Computed values

Within SevenNet-l3i5 (machine-learned potential), tetragonal Ni₂RuSi₆ (I4/mmm) is found to have a formation energy from the elements of -0.41 eV/atom. trigonal Mg₆Se₅Te (P3m1) was studied in revPBE (remark: doubtful: it includes the strain energy of another functional's geometry), where its formation energy from the elements equals -1.17 eV/atom. Within r²SCAN, tetragonal AlScLa₂Se₆ (P4/mmm) is found to have a formation energy from the elements of -1.57 eV/atom. Within LDA, tetragonal TiZrCa₂O₄S₂ (I4mm) is found to have a formation energy from the elements of -3.07 eV/atom.